Computed values

[DFT-HSE06] Cu5In (C2/m): DOS within ~0.2 eV of E_F = 0.244 states/eV per atom
[DFT-HSE06] AgZr2Au3 (P4/mmm): formation energy = -0.36 eV per atom
[DFT-r2SCAN] LiAu5Al (P4/mmm): formation energy = -0.35 eV per atom
[DFT-PBEsol] Ag2Cu3 (C2/m): DOS within ~0.4 eV of E_F = 0.288 states/eV per atom, maximum phonon frequency at Γ (simulation cell) = 247.2 cm⁻¹
[HSE06+BSE] H3OBr (R3m): lowest direct exciton binding energy = 0.739 eV, energy of the lowest optically active exciton = 5.003 eV, n(589 nm) with excitonic effects = 1.793
[DFT-r2SCAN] NbCoMo4 (Cmmm), on the lattice of NbWMo4 (remark: without LO-TO splitting): maximum zone-center phonon frequency (no LO-TO splitting) = 236 cm⁻¹
[PET-OMAD-S (machine-learned potential)] Ba3Sr3As4P2 (P-62m): bulk modulus = 40 GPa
[DFT-HSE06] Sr2MnZnO2Se2 (Cm): volume = 21.2 Å³/atom
[DFT-r2SCAN] Ba3CaS4 (Cmmm): volume = 30.7 Å³/atom
[DFT (LDA)] Rh2CdLi3 (Cmmm): volume = 13.8 Å³/atom
[HISS+SOC] B3GaP4 (P3m1) (remark: doubtful): calculated minimum direct band gap = 1.932 eV
[B1WC] Pb3STeSe (C2/m): calculated bandgap = 0.96 eV